Crystal & Symmetry & System & Method & Result \\
\hline
NbMo3S2Se6 & P-6m2, No. 187 & - & MS0 & mean density of states in a window of roughly ±0.4 eV centred on EF 0.188 states/eV per atom \\
YSi3 & Pm-3m, No. 221 & - & HSE & mean density of states in a window of roughly ±0.4 eV centred on EF 0.364 states/eV per atom \\
TaWRh4Ni2 & P1 & - & GAM & mean density of states in a window of roughly ±0.4 eV centred on EF 0.693 states/eV per atom \\
LaInCuTeSe2 & Pm & - & rev-vdW-DF2 & mean density of states in a window of roughly ±0.4 eV centred on EF 0.436 states/eV per atom \\
PtTeO & P4/nmm & on the lattice of NiTeO & OFR2 & mean density of states in a window of roughly ±0.4 eV centred on EF 0.504 states/eV per atom \\
Cr5B3 & I4/mcm, No. 140 & P = 3 GPa & r²SCAN & mean density of states in a window of roughly ±0.4 eV centred on EF 0.738 states/eV per atom \\
Hf5S2Se6Te2 & P3m1, No. 156 & +2.4% isotropic strain within the (0001) plane & rev-vdW-DF2 & mean density of states in a window of roughly ±0.4 eV centred on EF 0.224 states/eV per atom; E(ε) − E(0) 10.51 meV per atom; half-trace of the in-plane stress tensor (compression negative) 2.806 GPa \\
Pb3Si13 & R3m, No. 160 & +3% strain applied along the [0001] axis & HSE & mean density of states in a window of roughly ±0.4 eV centred on EF 0.117 states/eV per atom \\
MnAuLi & I4mm, No. 107 & magnetic ordering: UUD & r²SCAN & mean density of states in a window of roughly ±0.4 eV centred on EF 0.428 states/eV per atom; DOS spin polarization near EF -11.52 %; maximum local spin moment 4.188 μB; energy relative to the ferromagnetically initialized state 77.83 meV per Mn atom \\
Pb3ZrTiRuO9 & Amm2, No. 38 & - & r²SCAN & mean density of states in a window of roughly ±0.4 eV centred on EF 0.120 states/eV per atom; DOS spin polarization near EF -92.09 %; maximum local spin moment 1.213 μB \\
TaCoIrAl5 & P1, No. 1 & - & r²SCAN+rVV10 & mean density of states in a window of roughly ±0.4 eV centred on EF 0.434 states/eV per atom; configurational energy (Pmm2 ordering taken as zero) 29.74 meV per atom \\
HfTa2TiO8 & P2/m, No. 10 & P = 7.5 GPa & MS-PBEl & mean density of states in a window of roughly ±0.4 eV centred on EF 0.281 states/eV per atom; DOS spin polarization near EF 56.83 %; maximum local spin moment 0.880 μB \\